{"compound": "tetragonal MnPd5Ag2", "space_group": "I4/mmm", "method": "DFT (r2SCAN)", "elastic modulus c11 [GPa]": 180, "elastic modulus c12 [GPa]": 132, "elastic modulus c13 [GPa]": 135, "elastic modulus c33 [GPa]": 180, "elastic modulus c44 [GPa]": 73.6, "elastic modulus c66 [GPa]": 72.4}
{"compound": "anatase HfO2", "method": "DFT (r2SCAN)", "elastic modulus c11 [GPa]": 371, "elastic modulus c12 [GPa]": 106, "elastic modulus c13 [GPa]": 147, "elastic modulus c33 [GPa]": 236, "elastic modulus c44 [GPa]": 27.0, "elastic modulus c66 [GPa]": 41.9}
{"compound": "triclinic C20H10CoN12", "space_group": "P-1", "method": "r2SCAN+rVV10", "elastic modulus c24 [GPa]": -3.2, "elastic modulus c25 [GPa]": -3.2, "elastic modulus c26 [GPa]": 4.1, "elastic modulus c34 [GPa]": -1.4, "elastic modulus c35 [GPa]": -6.0, "elastic modulus c36 [GPa]": 3.8}
{"compound": "SrCa4Cu2N4", "space_group": "P4/ncc", "method": "DFT (r2SCAN)", "elastic modulus c11 [GPa]": 114, "elastic modulus c12 [GPa]": 49.4, "elastic modulus c13 [GPa]": 42.0, "elastic modulus c33 [GPa]": 160, "elastic modulus c44 [GPa]": 28.5, "elastic modulus c66 [GPa]": 41.9}
{"compound": "monoclinic LiYb2Cl5", "space_group": "C2/c", "method": "DFT (r2SCAN)", "elastic modulus c46 [GPa]": -0.2}
{"compound": "monoclinic Ba3Se4I2", "space_group": "C2/c", "method": "r2SCAN+rVV10", "elastic modulus c44 [GPa]": 11.6, "elastic modulus c55 [GPa]": 17.7, "elastic modulus c66 [GPa]": 13.5, "elastic modulus c15 [GPa]": 3.1, "elastic modulus c25 [GPa]": 0.9, "elastic modulus c35 [GPa]": -0.6}
{"compound": "monazite-type PrVO4", "method": "DFT (r2SCAN)", "elastic modulus c11 [GPa]": 225, "elastic modulus c12 [GPa]": 54.3, "elastic modulus c13 [GPa]": 66.5, "elastic modulus c22 [GPa]": 207, "elastic modulus c23 [GPa]": 73.5, "elastic modulus c33 [GPa]": 179}
{"compound": "Ti4N3", "space_group": "C2/m", "method": "DFT (r2SCAN)", "elastic modulus c11 [GPa]": 426, "elastic modulus c12 [GPa]": 96.4, "elastic modulus c13 [GPa]": 174, "elastic modulus c22 [GPa]": 485, "elastic modulus c23 [GPa]": 131, "elastic modulus c33 [GPa]": 425}
{"compound": "monoclinic C14H14Cl2N4Zn", "space_group": "P21", "method": "r2SCAN+rVV10", "elastic modulus c11 [GPa]": 17.8, "elastic modulus c12 [GPa]": 9.8, "elastic modulus c13 [GPa]": 12.0, "elastic modulus c22 [GPa]": 22.5, "elastic modulus c23 [GPa]": 10.9, "elastic modulus c33 [GPa]": 29.2}
{"compound": "monoclinic Ba2AgGaN", "space_group": "P21/m", "method": "r2SCAN+rVV10", "elastic modulus c11 [GPa]": 43.9, "elastic modulus c12 [GPa]": 34.1, "elastic modulus c13 [GPa]": 17.8, "elastic modulus c22 [GPa]": 60.1, "elastic modulus c23 [GPa]": 28.5, "elastic modulus c33 [GPa]": 38.8}
{"compound": "monoclinic C4H4N2S2", "space_group": "P21/c", "method": "r2SCAN+rVV10", "elastic modulus c46 [GPa]": -1.2}
{"compound": "hexagonal HoCuAl", "space_group": "P-62m", "method": "DFT (r2SCAN)", "elastic modulus c11 [GPa]": 142, "elastic modulus c12 [GPa]": 55.4, "elastic modulus c13 [GPa]": 76.7, "elastic modulus c33 [GPa]": 122, "elastic modulus c44 [GPa]": 69.1}
{"compound": "tetragonal Pd4PtAu3", "space_group": "I4/mmm", "method": "DFT (r2SCAN)", "elastic modulus c11 [GPa]": 217, "elastic modulus c12 [GPa]": 157, "elastic modulus c13 [GPa]": 168, "elastic modulus c33 [GPa]": 213, "elastic modulus c44 [GPa]": 68.7, "elastic modulus c66 [GPa]": 60.0}
{"compound": "tetragonal CuAlGeSe4", "space_group": "I-4", "method": "DFT (r2SCAN)", "elastic modulus c11 [GPa]": 68.3, "elastic modulus c12 [GPa]": 31.8, "elastic modulus c13 [GPa]": 34.3, "elastic modulus c33 [GPa]": 70.7, "elastic modulus c44 [GPa]": 37.3, "elastic modulus c66 [GPa]": 39.6}
{"compound": "orthorhombic Mg3HgSe4", "space_group": "Pmn21", "method": "r2SCAN+rVV10", "elastic modulus c44 [GPa]": 13.5, "elastic modulus c55 [GPa]": 13.4, "elastic modulus c66 [GPa]": 14.7}
{"compound": "rhombohedral Ba6PdPtAu2", "space_group": "R3", "method": "DFT (r2SCAN)", "elastic modulus c15 [GPa]": 0.1}
{"compound": "Ca2Te2O7", "space_group": "Cm", "method": "DFT (r2SCAN)", "remark": "elastically unstable", "elastic modulus c44 [GPa]": 15.5, "elastic modulus c55 [GPa]": 52.3, "elastic modulus c66 [GPa]": 29.0, "elastic modulus c15 [GPa]": 19.1, "elastic modulus c25 [GPa]": 11.4, "elastic modulus c35 [GPa]": 5.6}
{"compound": "monoclinic Ca5Co2Sc2O12", "space_group": "C2", "method": "r2SCAN+U", "elastic modulus c46 [GPa]": 5.5}
{"compound": "tetragonal YNiIr2B", "space_group": "P4/mmm", "method": "DFT (r2SCAN)", "elastic modulus c11 [GPa]": 407, "elastic modulus c12 [GPa]": 147, "elastic modulus c13 [GPa]": 115, "elastic modulus c33 [GPa]": 322, "elastic modulus c44 [GPa]": 58.6, "elastic modulus c66 [GPa]": 94.7}
{"compound": "monoclinic Gd3Bi2O8", "space_group": "Cm", "method": "DFT (r2SCAN)", "elastic modulus c11 [GPa]": 207, "elastic modulus c12 [GPa]": 92.5, "elastic modulus c13 [GPa]": 91.4, "elastic modulus c22 [GPa]": 150, "elastic modulus c23 [GPa]": 68.3, "elastic modulus c33 [GPa]": 181}
{"compound": "orthorhombic Ca3ZnAl4O10", "space_group": "Pca21", "method": "DFT (r2SCAN)", "elastic modulus c44 [GPa]": 61.6, "elastic modulus c55 [GPa]": 59.1, "elastic modulus c66 [GPa]": 50.1}
{"compound": "monoclinic Sr2CuGe2", "space_group": "C2/m", "method": "DFT (r2SCAN)", "elastic modulus c44 [GPa]": 37.8, "elastic modulus c55 [GPa]": 34.1, "elastic modulus c66 [GPa]": 28.0, "elastic modulus c15 [GPa]": -8.9, "elastic modulus c25 [GPa]": 3.4, "elastic modulus c35 [GPa]": -13.5}
{"compound": "orthorhombic Sc3Co2Ge3", "space_group": "Cmcm", "method": "DFT (r2SCAN)", "elastic modulus c11 [GPa]": 221, "elastic modulus c12 [GPa]": 82.0, "elastic modulus c13 [GPa]": 55.4, "elastic modulus c22 [GPa]": 193, "elastic modulus c23 [GPa]": 62.9, "elastic modulus c33 [GPa]": 224}
{"compound": "Hf2TaN4", "space_group": "Fd-3m", "method": "DFT (r2SCAN)", "elastic modulus c11 [GPa]": 383, "elastic modulus c12 [GPa]": 182, "elastic modulus c44 [GPa]": 115}